Sn4NiMn3Lu2 in C222, orthorhombic; MACE-MPA-0 (machine-learned potential) (remark: without LO-TO splitting); maximum zone-center phonon frequency (no LO-TO splitting) 222 cm^-1
Ca4SbCl5 in Immm, orthorhombic; r²SCAN (remark: without LO-TO splitting); maximum zone-center phonon frequency (no LO-TO splitting) 250 cm^-1
BiBa2SbO6 in C2/m, monoclinic, +3% strain along the [100] axis, no transverse cell relaxation; PBEsol (remark: without LO-TO splitting); maximum zone-center phonon frequency (no LO-TO splitting) 632 cm^-1
NiYB2 in Amm2, orthorhombic, at a pressure of 4 GPa; HSE06 (remark: without LO-TO splitting); maximum zone-center phonon frequency (no LO-TO splitting) 1061 cm^-1
Pt4Ti3 in I4/mmm, tetragonal, keeping the Ti3Cu4 lattice; PET-OMat-S (machine-learned potential) (remark: without LO-TO splitting); maximum zone-center phonon frequency (no LO-TO splitting) 313 cm^-1
CaLi2GeSe2S2 in Fmm2, orthorhombic; PET-OMAD-S (machine-learned potential) (remark: without LO-TO splitting); maximum zone-center phonon frequency (no LO-TO splitting) 387 cm^-1
CaB2S4 in Cccm, orthorhombic; PBEsol (remark: without LO-TO splitting); maximum zone-center phonon frequency (no LO-TO splitting) 801 cm^-1
AgCu3Cl4 in I-42m, tetragonal; MACE-MPA-0+D3(BJ) (machine-learned potential) (remark: without LO-TO splitting); maximum zone-center phonon frequency (no LO-TO splitting) 238 cm^-1
VTa2NbC2 in Pm, monoclinic; PET-OMAD-S (machine-learned potential) (remark: without LO-TO splitting); maximum zone-center phonon frequency (no LO-TO splitting) 707 cm^-1
SnIn2ZnN4 in I-4, tetragonal; MACE-MPA-0 (machine-learned potential) (remark: without LO-TO splitting); maximum zone-center phonon frequency (no LO-TO splitting) 584 cm^-1
Fe8Co2SnGe in I4/mmm; r²SCAN (remark: without LO-TO splitting); maximum zone-center phonon frequency (no LO-TO splitting) 289 cm^-1
BaAl2O4 (barium aluminate) in Ama2, orthorhombic, under biaxial strain of +2% in the (001) plane; r²SCAN (remark: without LO-TO splitting); maximum zone-center phonon frequency (no LO-TO splitting) 912 cm^-1